Calculated properties

- CrMoO6 [Pm]: PBE+D3(BJ) volume 14.8 Å³ per atom
- VTiO4 [Cmmm]: PBEsol volume 10.0 Å³ per atom
- Ba4Zn2BiSb3 [Cm]: PET-OMAD-S (machine-learned potential) volume 35.1 Å³ per atom
- HgAu2SiTe4 [I-42m]: r2SCAN volume 30.9 Å³ per atom